Simulation summary

We ran r2SCAN+rVV10 with HSE06 band edges on cubic LaPt2 (110) on a cubic CdSe (110) substrate (remark: this method failed a lab check: a barrier's change between two metals on one substrate) and found that its ΦBn is -0.280 eV and its ΦBp is 1.67 eV. We ran r2SCAN+rVV10 with HSE06 band edges on orthorhombic HfSi2 (010) on a tetragonal AgGaS2 (103) substrate (remark: this method failed a lab check: a barrier's change between two metals on one substrate) and found that its ΦBn is 0.756 eV and its ΦBp is 1.51 eV. When cubic LaS (100) on a tetragonal AlGaAs2 (100) [zincblende (110)] substrate is calculated with r2SCAN+rVV10 with HSE06 band edges (remark: this method failed a lab check: a barrier's change between two metals on one substrate), the ΦBn is 0.987 eV and the ΦBp is 0.763 eV. We ran r2SCAN+rVV10 with HSE06 band edges on P-6m2 WN(0001) on P21/m TiS3(001) (remark: this method failed a lab check: a barrier's change between two metals on one substrate) and found that its ΦBn is 0.0214 eV and its ΦBp is 1.06 eV.